We ran LAK on r2SCAN geometries on a Ga atom (bonded to 5 O; to 4 O without the defect; 2.47 Å from the defect) at interstitial H (charge -1; as a hydroxyl; nearest metals Ga at 2.5 Å, In at 2.7 Å, Ga at 3.1 Å, In at 3.2 Å and Ga at 3.2 Å) in amorphous In-Ga oxide (In:Ga = 1:2) (remark: such values missed their lab check; a learned potential made the glass; the structure isn't a minimum in HSE06; metals trap two of the electrons, and in HSE06 such forms are almost never as stable as charge +1; includes a lasting rearrangement of the glass) and found that its nuclear quadrupole coupling constant C_Q of ⁷¹Ga is 13.8 MHz.
When the gas-phase reaction [InMeCl2]2 → 2 InMeCl2 is calculated with a collision-limit estimate on PBE0-D3(BJ) (remark: not checked against measurements), the upper bound on log10(k∞/s⁻¹) at 200 °C is 5.1, the upper bound on log10(k∞/s⁻¹) at 300 °C is 7.6 and the upper bound on log10(k∞/s⁻¹) at 400 °C is 9.4.
When the band of the symmetric N-H stretch of NH2 bonded to Mo and N (one mode per cell) at the reacting site after the step N2H4 → NHNH2* + H* (N2H4 dissociates at a bond to H) on uncovered (110) face of molybdenum (1.1 nm² cell) is calculated with DFT-PBEsol (remark: the product may have lower forms), the average length of the stretching bonds is 1.031 angstrom.
We ran DFT-r2SCAN on O interstitial near the amorphous HfO2/amorphous In3GaZn2O8 interface (5.8 Å into the amorphous In3GaZn2O8 from interface 2, bonded to 1 O at charge +2, bonded to 1 Ga + 2 In + 1 Zn at charge -2, Fermi level at the VBM of amorphous In3GaZn2O8, against O2 molecules) (remark: one site in one model; the defect moves or rebonds away from this site; not converged with the cell's size; its depth differs with its charge; not checked against measurements) and found that its formation energy, charge state +1 is 1.19 eV.